Calculated properties

Q: What does rev-vdW-DF2 give for CH₃NC(CH₃)(O)NCH₃(ads) → CH₃NC(CH₃)(O)NCH₂(ads) + H(ads) on the Co(0001) surface?
A: The dTS(C-H), breaking bond is 1.44 Å, the magnitude of the TS imaginary frequency with the slab atoms held fixed is 846 cm^-1, the net Bader charge of the adsorbate at the transition state is -1.44 e and the ΔE_ZPE‡ for the forward reaction is -0.16 eV.

Task: estimate the RPBE ΔSCF on r²SCAN+rVV10 geometries result for a B atom (bonded to 3 Cl, and to 3 Ru of the surface) of intact adsorbed BCl3 on clean Ru(0001) surface (surface coverage 0.99 nm⁻²) (remark: not checked against measurements; at best metastable, as a reacted form is lower).
Answer: boron 1s core-electron binding energy shift (ΔCEBE) from B bonded to 3 Cl in gaseous BCl₃, after addition of the work function of the surface without adsorbate -3.12 eV

Task: estimate the transition-state theory on r²SCAN+rVV10 result for 1-octanethiol adsorbed on amorphous Al2O3 with 7.2 OH per nm² (2.22 nm² cell) (remark: not checked against measurements; one patch of a glass that a learned potential made; the slab has a lower form).
Answer: Ea(molecular desorption, 250 °C) in the Arrhenius rate law 1.20 eV, log10(A_des / s⁻¹) for molecular desorption at 250 °C 19.5, log10 of the rate constant for non-dissociative desorption in s⁻¹ at 150 °C 5.2, log10 of the rate constant for non-dissociative desorption in s⁻¹ at 250 °C 7.9, log10 of the rate constant for non-dissociative desorption in s⁻¹ at 350 °C 9.8 and log10 of the rate constant for non-dissociative desorption in s⁻¹ at 450 °C 11.1

Q: What does r2SCAN give for Pb on Cu's site at the extrinsic stacking fault on (111) in Cu [Fm-3m] (remark: not checked against measurements)?
A: The E_seg at the site nearest the fault plane, negative for binding is -0.089 eV.

Task: estimate the r²SCAN on r²SCAN+rVV10 geometries result for an N atom (in a molecule with no bond to the surface; bonded to 2 C; accepting an H bond from O) of intact adsorbed imidazole on am-SiO₂ with a surface OH concentration of 4.1 per nm² (surface coverage 0.69 nm⁻²) (remark: one small patch, and a learned potential made the glass; the surface is metastable, as it has a lower form).
Answer: N Bader charge (ground state) -1.31 e, Bader charge on N in the core-hole state, including the charge of the hole -1.16 e and Bader electrons gained by the adsorbate upon core-hole creation (overestimates the charge transfer) 0.11

Task: estimate the r2SCAN result for a Pd substitutional on Al in AlN (uncharged, 3 unpaired e⁻).
Answer: Pd self-force constant along the softest principal axis 11.3 eV/Å², on-site force constant of Pd along the intermediate principal axis 12.3 eV/Å² and largest eigenvalue of the on-site force-constant matrix of Pd 12.3 eV/Å²

Task: estimate the r²SCAN-D4/SMD//B3LYP-D4 with 12 explicit outer waters result for the dissociation of [NbOCl₂(OH)₂(H₂O)]⁻ into [NbOCl₂(OH)₃]²⁻ and H⁺ in water (remark: the same calculation in ωB97M-V/SMD missed its lab check; the method's mean absolute error on like measurements is 2.6 log units).
Answer: −log₁₀ Ka (T = 25 °C) 1.1

Q: What does optB88-vdW//r²SCAN+rVV10 give for MoO2Cl2 adsorbed on a full inhibitor layer of acetylacetone (enol) (bound by Hacac + OH* → C5H7O2* + H2O; 3.3 per nm²) on amorphous HfO2 with 6.7 OH per nm² (1.19 nm² cell) (remark: not checked against measurements; one patch of a glass that a learned potential made)?
A: The ΔE_ads for the molecularly adsorbed state (negative = stable) is -0.77 eV.